Simulation summary

Q: What does DFT-PBEsol give for the (11-20) surface of ordered Si0.5Ge0.5 (#156) (7.9 Å film, hydrogen-capped)?
A: The ionization energy is 4.55 eV.

Q: What does DFT (LDA) give for a neutral vacant copper site (6-fold site) in Ba2YCu3O8 (#123) (28-atom cell, from the pure elements) (remark: doubtful: it includes the strain energy of another functional's geometry)?
A: The energy of formation is 4.74 eV.

Q: What does DFT-r2SCAN give for Cs2AgInCl4F2 (I4/mmm) (remark: doubtful: the cell and its end members may not have kept one structure)?
A: The Cs2AgInCl6–Cs2AgInF6 mixing energy (Fm-3m endmembers as reference) is 30.56 meV atom⁻¹.

Q: What does DFT-r2SCAN give for TiTaGe2Si2 (#22)?
A: The DOS near E_F (about ±0.4 eV) is 0.281 states/eV per atom.

Q: What does MACE-MPA-0 (machine-learned potential) give for the (100) surface of FeSeS (#31) (8.6 Å film)?
A: The surface energy per unit area is 0.94 J/m2.

Q: What does PBE+D3(BJ) give for CsRbO2 (Imm2)?
A: The CBM effective mass is 0.61 m_e.

Task: estimate the DFT-PBE result for RuCoNi2Si8 (#65).
Answer: DOS near E_F (about ±0.4 eV) 0.275 states/eV per atom

Q: What does DFT-r2SCAN give for PtHgIn (#131) (remark: doubtful: the k-mesh, or the interpolation on it, may be too coarse)?
A: The DOS near E_F (about ±0.4 eV) is 0.394 states/eV per atom.

Q: What does PBE+D3(BJ) give for a phosphorus-for-oxygen substitution (4-fold site) in hexagonal La2O3 (#164) (16.7% P) (remark: doubtful: the moment doesn't fit the electron count, so bands are partly filled on this k-mesh)?
A: The total spin moment per cell is 0.750 μ_B and the largest atomic spin magnetic moment is 0.646 μ_B.

Q: What does r2SCAN+D3(BJ) give for Si9Ge3N16 (P1) (remark: doubtful: it includes the strain energy of another functional's geometry)?
A: The formation energy is -1.00 eV/atom.

Task: estimate the DFT-PBEsol result for an arsenic-for-tellurium substitution in CdHgSTe (#160) (1 in 7).
Answer: energy of substitution 1.14 eV

Q: What does DFT-PBEsol give for the (010) surface of RhCo (#38) (7.4 Å film)?
A: The net magnetization is 1.16 μB/atom.

Task: estimate the DFT-PBEsol result for a neutral vacant carbon site (next to 6 Zr) in Zr3NbC4 (#166) (32-atom cell, from the pure elements) (remark: doubtful: it includes the strain energy of another functional's geometry).
Answer: energy of formation 1.26 eV

Q: What does DFT-PBE give for the (110) surface of chalcopyrite ZnGeP2 (3.9 Å film)?
A: The ionization energy is 5.71 eV.

Q: What does SevenNet-0 (machine-learned potential) give for C substituting for N (next to 3 Si) in Ge3Si3N8 (P-6) (1 in 16)?
A: The energy of substitution is 3.28 eV.

Q: What does DFT-PBE give for the (110) surface of chalcopyrite CuGaSe2 (I-42d) (4.0 Å film)?
A: The theoretical E_g (direct) is 1.816 eV.
In the lab, bulk CuGaSe2 (chalcopyrite, I-42d) shows a band gap of 1.73 eV (low temperature).